Simulation summary

At the PBEsol level, Sr2TiRuO6 in P4/mmm (+2.4% biaxial strain in the (001) plane) (remark: doubtful) shows a spin polarisation near the Fermi level of 9.77 % and a largest spin moment on one atom of 0.233 μB.
At the PBE level, mawbyite (H₂PbFe₂As₂O₁₀) (-1% equibiaxial strain in (100)) shows a spin polarisation near the Fermi level of -19.16 %, a largest spin moment on one atom of 3.804 μB, an energy relative to the unstrained cell of 1.183 meV/atom and a mean in-plane stress, positive in tension of -1.476 GPa.